PBEsol+D3(BJ) predicts that KCuS2 (space group No. 63) (remark: doubtful) has a hole effective mass mh* harmonically averaged over directions of 1.578 m_e.
PBE predicts that SrCaPbSnO6 (space group Cm) has a hole effective mass mh* harmonically averaged over directions of 1.837 m_e.
LDA gives a 2D form of Ge2SSe (space group No. 11) (3L) (remark: doubtful) a hole effective mass mh* harmonically averaged over directions of 0.700 m_e.
mBJ predicts that LaYLuScO6 (space group No. 146) has a hole effective mass mh* harmonically averaged over directions of 1.742 m_e.
PBE+D3(BJ) predicts that Hf2ZrS4Se2 (space group No. 8) has a hole effective mass mh* harmonically averaged over directions of 0.276 m_e, a shear modulus (VRH average) of 27.14 GPa, a Hill Young's modulus EH of 65.64 GPa, a highest zone-center phonon frequency of the computed cell of 316.8 cm-1 and an alloy formation enthalpy from the C2/m parent compounds Hf3S4Se2 and Zr3S4Se2 of 1.377 meV per atom.
PBE predicts that KInS2 (space group No. 122) has a hole effective mass mh* harmonically averaged over directions of 0.747 m_e.
r2SCAN gives NaAlO2 (space group No. 92) a hole effective mass mh* harmonically averaged over directions of 2.456 m_e.
PBE gives Mg6SbAs3 (space group No. 8) a hole effective mass mh* harmonically averaged over directions of 0.144 m_e, a shear modulus (VRH average) of 14.67 GPa, a Hill Young's modulus EH of 39.26 GPa, a highest zone-center phonon frequency of the computed cell of 326.2 cm-1, an alloy formation enthalpy from the P-3m1 parent compounds Mg3Sb2 and Mg3As2 of 15.65 meV per atom and a ν (Hill average) of 0.338.
LDA gives Ca4SbAsSe (space group No. 156) (remark: doubtful) a hole effective mass mh* harmonically averaged over directions of 4.557 m_e.
LDA predicts that KRb2Au3Sb2 (space group R-3m) has a hole effective mass mh* harmonically averaged over directions of 0.348 m_e, a shear modulus (VRH average) of 11.85 GPa, a Hill Young's modulus EH of 31.72 GPa, an elastic stiffness c11 of 52.83 GPa, an elastic stiffness c12 of 20.78 GPa and an elastic stiffness c13 of 21.50 GPa.
PBE gives Ga4TeS3Se2 (space group No. 1) (remark: doubtful) a hole effective mass mh* harmonically averaged over directions of 0.387 m_e.
r2SCAN gives Cu2ScInW4O16 (space group No. 5) a hole effective mass mh* harmonically averaged over directions of 2.160 m_e.
PBE+D3 predicts that Sn2S3Se (space group Cm) (remark: doubtful) has a hole effective mass mh* harmonically averaged over directions of 0.861 m_e.
PBEsol predicts that In2Ga4ScAlO12 (space group No. 1) has a hole effective mass mh* harmonically averaged over directions of 0.897 m_e and an alloy formation enthalpy from the Cm parent compounds InGa2AlO6 and InGa2ScO6 of 5.776 meV per atom.
PBE+D3(BJ) predicts that a 2D form of InGaSe2 (space group No. 164) (4L) has a hole effective mass mh* harmonically averaged over directions of 1.659 m_e.
PBEsol predicts that ScGaIn2O6 (space group No. 146) (remark: doubtful) has a hole effective mass mh* harmonically averaged over directions of 1.862 m_e.
SCAN gives a sheet of ReVS3Te (space group Pmn21) (1 layer) a hole effective mass mh* harmonically averaged over directions of 2.053 m_e.
PBEsol gives a 2D form of In2Ga2SeS3 (remark: doubtful) a hole effective mass mh* harmonically averaged over directions of 0.321 m_e.
LDA predicts that In2TeSe (space group C2/m) has a hole effective mass mh* harmonically averaged over directions of 0.247 m_e.
PBE gives a 2D form of 1T-HfS2 (1-layer) a hole effective mass mh* harmonically averaged over directions of 0.252 m_e.
PBE predicts that CaMg3H8 (space group No. 71) has a hole effective mass mh* harmonically averaged over directions of 0.460 m_e and an alloy formation enthalpy from the P42/mnm parent compounds MgH2 and CaH2 of 10.47 meV per atom.
revPBE predicts that ScGaAl6N8 (space group F-43m) (remark: doubtful) has a hole effective mass mh* harmonically averaged over directions of 3.206 m_e.
PBE+D3 predicts that Ba3Zn3As2TeO14 (space group P321) has a hole effective mass mh* harmonically averaged over directions of 3.941 m_e.
PBE+D3(BJ) gives a 2D form of 2H-SnS2 (2L) a hole effective mass mh* harmonically averaged over directions of 0.451 m_e.
r2SCAN gives In6AlGaN8 (space group No. 8) a hole effective mass mh* harmonically averaged over directions of 0.236 m_e and an alloy formation enthalpy from the Cm parent compounds In3GaN4 and In3AlN4 of 0.557 meV per atom.
PBEsol predicts that Ga6PN5 (space group Cm) has a hole effective mass mh* harmonically averaged over directions of 0.424 m_e, a shear modulus (VRH average) of 79.37 GPa, a Hill Young's modulus EH of 198.1 GPa, a highest zone-center phonon frequency of the computed cell of 809.5 cm-1 and an alloy formation enthalpy from the R-3m parent compounds GaP and GaN of 41.70 meV per atom.
r2SCAN predicts that Na3AuO (space group No. 221) has a hole effective mass mh* harmonically averaged over directions of 0.755 m_e.
LDA predicts that W3MoS6Se2 (space group Cm) has a hole effective mass mh* harmonically averaged over directions of 0.677 m_e.
PBEsol predicts that YLu3Ni4Sb4 (space group No. 215) (remark: doubtful: the gap is so narrow that the bands may be inverted) has a hole effective mass mh* harmonically averaged over directions of 0.243 m_e.
r2SCAN gives ScTaO4 (space group I-4m2) a hole effective mass mh* harmonically averaged over directions of 1.822 m_e.
PBEsol predicts that CdMg2ZnS3Se (space group Cm) has a hole effective mass mh* harmonically averaged over directions of 0.479 m_e, a highest zone-center phonon frequency of the computed cell of 341.0 cm-1 and an alloy formation enthalpy from the R3m parent compounds CdZn3S3Se and CdMg3S3Se of 5.479 meV per atom.
r2SCAN gives NaLiMg2F6 (space group Amm2) a hole effective mass mh* harmonically averaged over directions of 2.283 m_e.